First-principles data

r²SCAN run on TiNbFeCo in F-43m, No. 216 finished: theoretical band gap E_g = 0.00 eV